{"formula": "GaAl4P2As3", "sg": "R3m", "xc": "HSE", "theoretical band gap [eV]": 1.88}
{"formula": "(110) Bi1 In1 Mg1 Sn1 surface", "sg": "P4mm, tetragonal", "case": "7.3 Å film", "xc": "r²SCAN", "surface energy [J/m²]": 0.37}
{"formula": "Al3 Ru6 Ti2 W1", "sg": "P-3m1, trigonal", "xc": "TPSS", "density of states within about 0.4 eV of the Fermi level [states/eV per atom]": 0.512}
{"formula": "C2 P1 Sn1 Ta4", "case": "slab model of the (11-20) surface, about 8 Å thick (on the ordered crystal's own axes), with Si for the outermost Sn", "xc": "HSE", "work function [eV]": 4.22}
{"formula": "Co4 Ni4 Pt1", "sg": "I4/mmm, tetragonal", "xc": "r²SCAN", "formation energy [eV per atom]": -0.06}
{"formula": "ZrMn6AlSn5", "sg": "P-6m2", "xc": "HSE", "density of states within about 0.4 eV of the Fermi level [states/eV per atom]": 0.339, "spin polarisation near the Fermi level [%]": -5.60, "largest spin moment on one atom [μB]": 4.128}
{"formula": "Hf1 O8 P2 Sr1", "sg": "C2/m, monoclinic", "case": "substitutional As on the P site, 1 in 6", "xc": "r²SCAN", "substitution energy [eV]": 4.12}
{"formula": "(100) N5 Zr4 surface", "sg": "I4/m, tetragonal", "case": "7.2 Å film", "xc": "MS0", "remark": "doubtful: it includes the strain energy of another functional's geometry", "surface energy [J/m²]": 1.40}
{"formula": "Ir5Co3", "sg": "Cmmm", "case": "Al substituting for Co (next to 4 Co and 8 Ir), 1 in 12", "xc": "r²SCAN", "lattice constant a [Å]": 7.404, "lattice constant b [Å]": 7.590, "lattice constant c [Å]": 3.769, "mean distance from the doped site to its 12 nearest neighbours [Å]": 2.670, "change in volume per atom [%]": 0.615}
{"formula": "Er2 O2 Se1", "sg": "P-3m1, trigonal", "xc": "HISS", "largest spin moment on one atom [μB]": 2.971}
{"formula": "In6P2As3Sb", "sg": "Pmm2", "case": "neutral In vacancy (site 2 of 4), 24-atom cell, from the pure elements", "xc": "PBEsol+D3(BJ)", "remark": "doubtful: it includes the strain energy of another functional's geometry", "formation energy [eV]": 3.99}
{"formula": "S1 Se7 Sn3 Ta1", "sg": "Pm, monoclinic", "case": "ultrathin sheet, 1 layer", "xc": "r2SCAN+D3(BJ)", "work function [eV]": 5.38}
{"formula": "Cu1 Ga1 La1 Ni1", "sg": "R3m, rhombohedral", "case": "substitutional Au on the Ni site, 1 in 8", "xc": "HSE", "substitution energy [eV]": -0.25}
{"formula": "(001) epsilon1-Cu3Ge surface", "case": "4.5 Å film", "xc": "r2SCAN+SOC", "work function [eV]": 4.71, "measured": "Cu3Ge (Pmmn): work function 4.47 eV (epitaxial film on sapphire, average value, Kelvin probe force microscopy)"}
{"formula": "(11-20) ordered Hg0.25Zn0.75S surface", "sg": "P3m1, trigonal", "case": "3.9 Å film", "xc": "PET-OMAD-S (machine-learned potential)", "surface energy [J/m²]": 0.31}
{"formula": "Mo6 Ta2 W1", "case": "slab model of the (100) surface, about 12 Å thick (on the ordered crystal's own axes), with Co for the outermost Mo", "xc": "r²SCAN", "work function [eV]": 4.48}
{"formula": "(001) Fe1 Ge1 Hf1 surface", "sg": "I4/mmm, tetragonal", "case": "13.1 Å film", "xc": "BEEF-vdW", "remark": "doubtful: it includes the strain energy of another functional's geometry", "surface energy [J/m²]": 1.77}
{"formula": "(010) Cr1 F4 Na2 surface", "sg": "P21/c, monoclinic", "case": "9.4 Å film", "xc": "HSE", "ionization energy [eV]": 4.39}
{"formula": "(101) Au1 In4 Rh1 surface", "sg": "P4/mmm, tetragonal", "case": "14.8 Å film", "xc": "HSE", "theoretical band gap [eV]": 0.00}
{"formula": "MgRh2", "case": "(10-10) film, about 13 Å thick, with Al for the outermost Mg", "xc": "GGA-PBEsol", "work function [eV]": 4.62}
{"formula": "Al1 In1 Pt4 Sb2 Ti4", "sg": "I-4, tetragonal", "xc": "HSE", "median energy of the optical transitions [eV]": 3.512, "energy of mixing from Ti2Pt2InSb and Ti2Pt2AlSb in the I-42d structure [meV/atom]": -1.181}
{"formula": "(100) Cd6 S5 Te1 surface", "sg": "C2, monoclinic", "case": "6.3 Å film", "xc": "HSE06@PBE", "theoretical band gap [eV]": 2.29}
{"formula": "D03 Fe3Al", "case": "substitutional Ni on the Al site, 1 in 8", "xc": "r²SCAN", "substitution energy [eV]": 0.33}
{"formula": "Ba2PtSi", "sg": "Amm2", "case": "(010) surface, 5.0 Å film", "xc": "GGA-PBEsol", "work function [eV]": 1.87}